We ran harmonic transition-state theory on rev-vdW-DF2 on the elementary step COOH* + * → CO₂* + H* on Al₃Ta(110) with Al termination (remark: this method missed its lab check on barriers; further bonds break past the saddle) and found that its log10 of the forward rate constant in s⁻¹ (200 °C) is 5.2, its log10 of the forward rate constant in s⁻¹ (300 °C) is 6.4, its log10 of the forward rate constant in s⁻¹ (400 °C) is 7.4 and its log10 of the backward rate constant in s⁻¹ (300 °C, per site at unit coverages) is 4.5.

When the reaction NH₃* + Cl* → NH₂* + HCl* on the Mo(111) surface is calculated with harmonic transition-state theory on RPBE//rev-vdW-DF2 (remark: freeing the products takes more than this barrier; a reactant or product has no intact minimum), the log10 of the forward rate constant in s⁻¹ (200 °C, per site at unit coverages) is -5.2, the log10 of the forward rate constant in s⁻¹ (300 °C, per site at unit coverages) is -2.1 and the log10 of the forward rate constant in s⁻¹ (400 °C, per site at unit coverages) is 0.1.

We ran harmonic transition-state theory on RPBE//rev-vdW-DF2 on the reaction SiCl2F* → SiClF* + Cl* on Si-terminated C54-TiSi2(111) (remark: the saddle has no imaginary mode on a rigid slab) and found that its log10 of the forward rate constant in s⁻¹ (200 °C) is 11.2, its log10 of the forward rate constant in s⁻¹ (300 °C) is 11.4, its log10 of the forward rate constant in s⁻¹ (400 °C) is 11.6 and its log10 of the backward rate constant in s⁻¹ (300 °C, per site at unit coverages) is 12.4.

When the reaction Ru(acac)2(CO)2* + O* → Ru(CH3C(O)CHC(CH2)O)(acac)(CO)2* + OH* on Ru(10-15) (acac: acetylacetonate) is calculated with harmonic transition-state theory on RPBE//rev-vdW-DF2 (remark: a lower path, on which other bonds change too, may exist), the log10 of the forward rate constant in s⁻¹ (200 °C, per site at unit coverages) is -4.0, the log10 of the forward rate constant in s⁻¹ (300 °C, per site at unit coverages) is -1.2, the log10 of the forward rate constant in s⁻¹ (400 °C, per site at unit coverages) is 0.8 and the log10 of the backward rate constant in s⁻¹ (300 °C, per site at unit coverages) is -11.2.

When the reaction MoO2(NH3)Cl* → MoO2(HCl)(NH2)* on Mo/N-terminated β-Mo2N(001) is calculated with harmonic transition-state theory on optB88-vdW//rev-vdW-DF2 (remark: the same calculation in rev-vdW-DF2 missed its lab check on barriers; only an estimate, as no saddle converged), the log10 of the forward rate constant in s⁻¹ (200 °C) is -2.5, the log10 of the forward rate constant in s⁻¹ (300 °C) is 0.3 and the log10 of the forward rate constant in s⁻¹ (400 °C) is 2.3.

When the reaction IrCp(CO)2* + H* → Ir(CO)2* + CpH* on Ir(111) is calculated with harmonic transition-state theory on RPBE//rev-vdW-DF2 (remark: the saddle is only one stage's, and another may be higher; a lower path, on which other bonds change too, may exist; DFT didn't follow the whole path), the log10 of the forward rate constant in s⁻¹ (200 °C, per site at unit coverages) is 1.8, the log10 of the forward rate constant in s⁻¹ (300 °C, per site at unit coverages) is 3.9, the log10 of the forward rate constant in s⁻¹ (400 °C, per site at unit coverages) is 5.3 and the log10 of the backward rate constant in s⁻¹ (300 °C, per site at unit coverages) is 2.7.

We ran harmonic transition-state theory on rev-vdW-DF2 on H transfer from adsorbed cyclo[CCH₂CCHCHCHCHCH] to the Si-terminated PtSi(011) surface (indexed with b < a < c) to form adsorbed cyclo[CCCH₂CCHCHCHCH] (remark: this method missed its lab check on barriers) and found that its log10 of the forward rate constant in s⁻¹ (200 °C) is 1.2, its log10 of the forward rate constant in s⁻¹ (300 °C) is 3.3, its log10 of the forward rate constant in s⁻¹ (400 °C) is 4.7 and its log10 of the backward rate constant in s⁻¹ (300 °C, per site at unit coverages) is 6.7.

When TaF₂(a) + H(a) → TaF(a) + HF(a) on an ε-TaN(101̄1) slab terminated by N atoms is calculated with harmonic transition-state theory on r2SCAN+rVV10//rev-vdW-DF2 (remark: the same calculation in rev-vdW-DF2 missed its lab check on barriers; freeing the products takes more than this barrier; only an estimate, as no saddle converged; a reactant or product has no intact minimum), the log10 of the forward rate constant in s⁻¹ (200 °C, per site at unit coverages) is -19.2, the log10 of the forward rate constant in s⁻¹ (300 °C, per site at unit coverages) is -13.4 and the log10 of the forward rate constant in s⁻¹ (400 °C, per site at unit coverages) is -9.4.

We ran harmonic transition-state theory on RPBE//rev-vdW-DF2 on the reaction MoCp2* + H* → Mo(Cp)* + CpH* on Mo/Si-terminated tetragonal MoSi2(110) (remark: the saddle is only one stage's, and another may be higher; DFT didn't follow the whole path) and found that its log10 of the forward rate constant in s⁻¹ (200 °C, per site at unit coverages) is 0.9, its log10 of the forward rate constant in s⁻¹ (300 °C, per site at unit coverages) is 3.0, its log10 of the forward rate constant in s⁻¹ (400 °C, per site at unit coverages) is 4.5 and its log10 of the backward rate constant in s⁻¹ (300 °C, per site at unit coverages) is 1.3.

We ran harmonic transition-state theory on rev-vdW-DF2 on the reaction SiN(CH3)2* + H* → HN(CH3)2* + Si* on Si-terminated MnP-type RhSi(011) (axes b < a < c) (remark: this method missed its lab check on barriers; only an estimate, as no saddle converged) and found that its log10 of the forward rate constant in s⁻¹ (200 °C, per site at unit coverages) is 5.7, its log10 of the forward rate constant in s⁻¹ (300 °C, per site at unit coverages) is 7.0, its log10 of the forward rate constant in s⁻¹ (400 °C, per site at unit coverages) is 7.9 and its log10 of the backward rate constant in s⁻¹ (300 °C, per site at unit coverages) is 5.0.

When SiH₃N(C(CH₃)(NCH₃))(CH₃)* → Me-amd* + SiH₃* on Ni-terminated δ-Ni₂Si(100) (b < a < c) (Me-amd: N,N'-dimethylacetamidinate) is calculated with harmonic transition-state theory on RPBE//rev-vdW-DF2 (remark: it probably has a faster way to split; only an estimate, as no saddle converged), the log10 of the forward rate constant in s⁻¹ (200 °C) is 3.7, the log10 of the forward rate constant in s⁻¹ (300 °C) is 5.3, the log10 of the forward rate constant in s⁻¹ (400 °C) is 6.4, the log10 of the backward rate constant in s⁻¹ (300 °C, per site at unit coverages) is 3.2 and the log10 of the reaction probability per collision from the gas (300 °C) is -1.9.

We ran harmonic transition-state theory on r2SCAN+rVV10//rev-vdW-DF2 on the decomposition of adsorbed SiCl₃OC(CH₃)(CHC(CH₃)(O)) to adsorbed acetylacetonate and adsorbed SiCl₃ on the silicon-terminated (111) surface of CoSi₂ (acac: acetylacetonate) (remark: the same calculation in rev-vdW-DF2 missed its lab check on barriers; a lower, chelated state may have been missed; DFT didn't follow the whole path) and found that its log10 of the forward rate constant in s⁻¹ (200 °C) is -4.6, its log10 of the forward rate constant in s⁻¹ (300 °C) is -1.6 and its log10 of the forward rate constant in s⁻¹ (400 °C) is 0.5.

We ran harmonic transition-state theory on RPBE//rev-vdW-DF2 on the reaction CH₂C(CH)C(CH₂)CH₂* → CH₂C(CH₂)C(CH)CH* + H* on Ru/Si-terminated CsCl-type RuSi(110) and found that its log10 of the forward rate constant in s⁻¹ (200 °C) is 6.2, its log10 of the forward rate constant in s⁻¹ (300 °C) is 7.4 and its log10 of the forward rate constant in s⁻¹ (400 °C) is 8.3.

We ran harmonic transition-state theory on rev-vdW-DF2 on the surface reaction Rh(CH₂CHCH₂)(ads) + O(ads) → Rh(ads) + CH₂CHCH₂O(ads) on Rh(111) (remark: this method missed its lab check on barriers; the saddle is only one stage's, and another may be higher; DFT didn't follow the whole path) and found that its log10 of the forward rate constant in s⁻¹ (200 °C, per site at unit coverages) is -5.3, its log10 of the forward rate constant in s⁻¹ (300 °C, per site at unit coverages) is -2.3, its log10 of the forward rate constant in s⁻¹ (400 °C, per site at unit coverages) is -0.2 and its log10 of the backward rate constant in s⁻¹ (300 °C, per site at unit coverages) is 6.5.

When the elementary step AlH₃F* + * → AlH₃* + F* on RuAl(100) with Al termination is calculated with harmonic transition-state theory on RPBE//rev-vdW-DF2, the log10 of the forward rate constant in s⁻¹ (200 °C) is 5.2, the log10 of the forward rate constant in s⁻¹ (300 °C) is 6.7, the log10 of the forward rate constant in s⁻¹ (400 °C) is 7.7 and the log10 of the backward rate constant in s⁻¹ (300 °C, per site at unit coverages) is 9.0.

We ran harmonic transition-state theory on rev-vdW-DF2 on the reaction Ti(N(CH3)2)2(NH2)Cl* → Ti(N(CH3)2)2(HCl)(NH)* on N/Ti-terminated TiN(100) (remark: this method missed its lab check on barriers) and found that its log10 of the forward rate constant in s⁻¹ (200 °C) is -9.6, its log10 of the forward rate constant in s⁻¹ (300 °C) is -5.2, its log10 of the forward rate constant in s⁻¹ (400 °C) is -2.0 and its log10 of the backward rate constant in s⁻¹ (300 °C) is 12.9.

We ran harmonic transition-state theory on RPBE//rev-vdW-DF2 on the reaction Al(N(CH3)2)2(EtCp)* → Al(N(CH3)2)(EtCp)* + N(CH3)2* on Al/Co-terminated CoAl(110) and found that its log10 of the forward rate constant in s⁻¹ (200 °C) is -0.4, its log10 of the forward rate constant in s⁻¹ (300 °C) is 1.8, its log10 of the forward rate constant in s⁻¹ (400 °C) is 3.4, its log10 of the backward rate constant in s⁻¹ (300 °C, per site at unit coverages) is -0.9 and its log10 of the reaction probability per collision from the gas (300 °C) is -14.2.

When CH₃N(CH₃)CHC(CH₃)(O)O* → CH₃N(CH)CH₃* + CH₃C(O)O* on Cu(111) is calculated with harmonic transition-state theory on optB88-vdW//rev-vdW-DF2 (remark: the same calculation in rev-vdW-DF2 missed its lab check on barriers), the log10 of the forward rate constant in s⁻¹ (200 °C) is 8.1, the log10 of the forward rate constant in s⁻¹ (300 °C) is 9.0, the log10 of the forward rate constant in s⁻¹ (400 °C) is 9.6 and the log10 of the backward rate constant in s⁻¹ (300 °C, per site at unit coverages) is 1.8.

When CHCHCH(ads) → C₂H₂(ads) + CH(ads) on mixed-terminated (Al/Ir) IrAl(110) is calculated with harmonic transition-state theory on rev-vdW-DF2 (remark: this method missed its lab check on barriers; a much lower path may exist), the log10 of the forward rate constant in s⁻¹ (200 °C) is -0.8, the log10 of the forward rate constant in s⁻¹ (300 °C) is 1.5, the log10 of the forward rate constant in s⁻¹ (400 °C) is 3.2 and the log10 of the backward rate constant in s⁻¹ (300 °C, per site at unit coverages) is 2.6.

We ran harmonic transition-state theory on RPBE//rev-vdW-DF2 on the reaction SiHI2* → SiI2* + H* on Si-terminated TiSi(210) (axes b < c < a) (remark: a bond is so stretched that an adsorbate may be little more than its pieces; the barrier may be far too high, as the path may not begin at the reactant's lowest pose) and found that its log10 of the forward rate constant in s⁻¹ (200 °C) is 8.7, its log10 of the forward rate constant in s⁻¹ (300 °C) is 9.5, its log10 of the forward rate constant in s⁻¹ (400 °C) is 10.1 and its log10 of the backward rate constant in s⁻¹ (300 °C, per site at unit coverages) is 11.2.

We ran harmonic transition-state theory on r2SCAN+rVV10//rev-vdW-DF2 on splitting of chemisorbed CH₃CHNCH₃ into adsorbed CH₃CNCH₃ and a hydrogen adatom on Al-terminated θ-CuAl₂(001) (remark: the same calculation in rev-vdW-DF2 missed its lab check on barriers) and found that its log10 of the forward rate constant in s⁻¹ (200 °C) is 1.9, its log10 of the forward rate constant in s⁻¹ (300 °C) is 4.0, its log10 of the forward rate constant in s⁻¹ (400 °C) is 5.4, its log10 of the backward rate constant in s⁻¹ (300 °C, per site at unit coverages) is 10.5 and its log10 of the reaction probability per collision from the gas (300 °C) is 0.0.

We ran harmonic transition-state theory on rev-vdW-DF2 on the reaction CH3NH* → CH2NH* + H* on Si-terminated tetragonal WSi2(112) (remark: this method missed its lab check on barriers) and found that its log10 of the forward rate constant in s⁻¹ (200 °C) is 0.0, its log10 of the forward rate constant in s⁻¹ (300 °C) is 2.0, its log10 of the forward rate constant in s⁻¹ (400 °C) is 3.5 and its log10 of the backward rate constant in s⁻¹ (300 °C, per site at unit coverages) is 4.5.

When the surface reaction between Al(CH₃)₂* and WF₆* giving Al(CH₃)₂F* and WF₅* on tungsten (110) is calculated with harmonic transition-state theory on RPBE//rev-vdW-DF2 (remark: an adsorbed state has a lower form, perhaps behind a barrier; only an estimate, as no saddle converged), the log10 of the forward rate constant in s⁻¹ (200 °C, per site at unit coverages) is 5.1, the log10 of the forward rate constant in s⁻¹ (300 °C, per site at unit coverages) is 6.2 and the log10 of the forward rate constant in s⁻¹ (400 °C, per site at unit coverages) is 6.9.

When the reaction OCHCHCO* → OCCHCO* + H* on Co(0001) is calculated with harmonic transition-state theory on r2SCAN+rVV10//rev-vdW-DF2 (remark: the same calculation in rev-vdW-DF2 missed its lab check on barriers), the log10 of the forward rate constant in s⁻¹ (200 °C) is 9.2, the log10 of the forward rate constant in s⁻¹ (300 °C) is 9.9, the log10 of the forward rate constant in s⁻¹ (400 °C) is 10.4, the log10 of the backward rate constant in s⁻¹ (300 °C, per site at unit coverages) is 8.4 and the log10 of the reaction probability per collision from the gas (300 °C) is 0.0.